Calculated properties

Q: What does r2SCAN+rVV10 give for the reaction O-H* + (O)2WF4* → (O)3WF3* + HF (later ligand exchange; following O-H* + WF6 → O-WF5* + HF and then O-H* + O-WF5* → (O)2WF4* + HF; the grafted W is bonded to two O of the surface) on amorphous SiO2 with 4.1 OH per nm² (1.45 nm² cell) (remark: one patch of a glass that a learned potential made)?
A: The ZPE contribution to the activation energy is -0.03 eV.

Q: What does r2SCAN give for an O atom (bonded to 1 In, 1 Ga and 2 Zn; 1.76 Å from the defect) at an O vacancy (charge +2; the missing O was bonded to 1 In, 1 Ga and 1 Zn; nearest metals Zn at 1.7 Å, In at 2.1 Å, Ga at 2.9 Å, Zn at 3.2 Å and Zn at 3.5 Å) in a-InGaZnO4 (cooling rate 270 K/ps) (remark: such values missed their lab check; a learned potential made the glass; includes a lasting rearrangement of the glass)?
A: The ¹⁷O C_Q is 2.39 MHz and the quadrupolar asymmetry parameter η_Q is 0.72.